Computed values

Calculations on Sb substituting for Te (Sb_Te) in tetragonal SnPd7P2Te2 [#139] (site fraction 1/4) with LDA (remark: doubtful: the average over energy may be far from the value at the Fermi level itself, and can even change the other way) yield a density of electronic states g(E) within roughly 0.4 eV on either side of the Fermi level of 0.395 states/eV per atom.
With r²SCAN, we obtain for a neutral Co-on-S antisite defect (Co_S) in orthorhombic CoPS [#31] (periodic cell with 24 atoms) a total spin moment m_s of the cell of 3 μ_B and a largest local magnetic moment (spin contribution) of 2.092 μ_B.